First-principles data

With r2SCAN meta-GGA, we obtain for a neutral vacant In site in Ag₉In₂Sn (space group P2/m) (24-atom cell, μi = μi(pure element)) (remark: doubtful: it includes the strain energy of another functional's geometry) a formation enthalpy of 0.68 eV.

With DFT-LDA, we obtain for a neutral vacant Si site (next to 2 Co, 2 Ni and 6 Si) in CoNi₃Si₈ (space group Cmmm) (24-atom cell, μi = μi(pure element)) (remark: doubtful: it includes the strain energy of another functional's geometry) a formation enthalpy of 1.95 eV.

Calculations on a neutral vacant O site (site 2 of 8) in ordered Mg₀.₅Zn₀.₅O (space group Cm) (32-atom cell, μi = μi(pure element)) with SevenNet-l3i5 (machine-learned potential) yield a formation enthalpy of 5.79 eV.

Calculations on a neutral vacant P site (site 1 of 2) in ordered AlP₀.₄As₀.₆ (space group Cm) (30-atom cell, μi = μi(pure element)) with DFT (PBE) (remark: doubtful: it includes the strain energy of another functional's geometry) yield a formation enthalpy of 4.04 eV.

Calculations on a neutral vacant Ta site in Ti₂TaVSi₄ (space group Pmm2) (32-atom cell, μi = μi(pure element)) with RPBE (remark: doubtful: it includes the strain energy of another functional's geometry) yield a formation enthalpy of 1.41 eV.

With r2SCAN meta-GGA, we obtain for a neutral vacant Ti site in O3-NaTiO₂ (28-atom cell, μi = μi(pure element)) (remark: doubtful: it includes the strain energy of another functional's geometry) a formation enthalpy of 1.29 eV.

Calculations on a neutral vacant C site (next to 6 Nb) in ordered Ta₀.₅Nb₀.₅C (space group R3̄m) (32-atom cell, μi = μi(pure element)) with DFT (PBE) yield a formation enthalpy of 0.23 eV.

Calculations on neutral antisite Mg on the In sublattice in Mg₄InSb (space group R3̄m) (24-atom cell, μi = μi(pure element)) with PET-OMat-S (machine-learned potential) yield a formation enthalpy of 1.19 eV.

Calculations on a neutral H interstitial in SnSiGeO6 (space group P1) (27-atom cell, from the pure elements) with r2SCAN meta-GGA (remark: doubtful: it includes the strain energy of another functional's geometry) yield a formation enthalpy of 0.99 eV.

Calculations on neutral antisite Si on the Ge sublattice in ordered Ge₁.₅Si₁.₅N₄ (space group P6̄) (28-atom cell, μi = μi(pure element)) with r2SCAN meta-GGA (remark: doubtful: it includes the strain energy of another functional's geometry) yield a formation enthalpy of -2.63 eV.

Calculations on the neutral Ta self-interstitial in β-ditantalum nitride (nitrogen-rich, 27 atoms/cell) with PET-MAD-S 1.6 (machine-learned potential) (remark: doubtful) yield a formation enthalpy of 9.90 eV.

With DFT (PBEsol), we obtain for a neutral vacant N site in Hf₃N₄ (hafnium(IV) nitride) (space group I4̄3d) (nitrogen-rich, 28 atoms/cell) a formation enthalpy of 4.44 eV.

Calculations on neutral antisite Mo on the S sublattice in WMoSSe₃ (space group P3m1) (24-atom cell, μi = μi(pure element)) with DFT-LDA (remark: doubtful: it includes the strain energy of another functional's geometry) yield a formation enthalpy of 5.93 eV.

With DFT-LDA, we obtain for neutral antisite Sn on the Se sublattice (site 6 of 7) in SnGa₄Se₇ (space group Pc) (24-atom cell, μi = μi(pure element)) (remark: doubtful: it includes the strain energy of another functional's geometry) a formation enthalpy of 1.89 eV.

Calculations on neutral H at an interstitial site in ZnGa₂S₂Se₂ (space group Cmm2) (28-atom cell, μi = μi(pure element)) with DFT (PBE) (remark: doubtful: it includes the strain energy of another functional's geometry) yield a formation enthalpy of 1.91 eV.

With PBE+D3(BJ), we obtain for a neutral vacant Se site (site 1 of 4) in TaSSe (space group P3m1) (36-atom cell, μi = μi(pure element)) a formation enthalpy of 2.88 eV.

Calculations on a neutral vacant N site in ordered Hf₀.₅Zr₀.₅N (space group P6̄m2) (36-atom cell, μi = μi(pure element)) with MACE-MPA-0 (machine-learned potential) yield a formation enthalpy of 3.13 eV.

Calculations on a neutral As-on-Sb antisite in Al3As2Sb (space group I-4m2) (30-atom cell, from the pure elements) with r2SCAN meta-GGA yield a formation enthalpy of -0.86 eV.

With PW91, we obtain for a neutral Sn-on-Si antisite (next to 2 Ge, 1 Si and 1 Sn) in SnSi2Ge3 (space group Cm) (36-atom cell, from the pure elements) (remark: doubtful: it includes the strain energy of another functional's geometry) a formation enthalpy of 0.45 eV.

With DFT (PBEsol), we obtain for a neutral vacant Li site (next to 4 In and 4 Li) in Li₂AgIn (space group F4̄3m) (32-atom cell, μi = μi(pure element)) a formation enthalpy of 1.01 eV.

With PET-OMAD-S (machine-learned potential), we obtain for neutral antisite Ge on the Sn sublattice (4-fold site) in Sn₂Si₃C₂Ge₃ (space group Cm) (30-atom cell, μi = μi(pure element)) a formation enthalpy of -0.56 eV.

Calculations on a neutral Cu-on-Sn antisite in Cu3Sn (space group P63/mmc) (24-atom cell, Cu-rich) with DFT-LDA (remark: doubtful: it includes the strain energy of another functional's geometry) yield a formation enthalpy of 0.71 eV.

With RPBE, we obtain for a neutral vacant Ta site in Ta₂NbSi₆ (space group C222) (36-atom cell, μi = μi(pure element)) (remark: doubtful: it includes the strain energy of another functional's geometry) a formation enthalpy of 3.19 eV.

With PET-OMAD-S (machine-learned potential), we obtain for a neutral vacant Pt site (next to 2 Cu and 10 Pt) in Pt₇Cu (space group Fm3̄m) (platinum-rich, 32 atoms/cell) a formation enthalpy of 1.32 eV.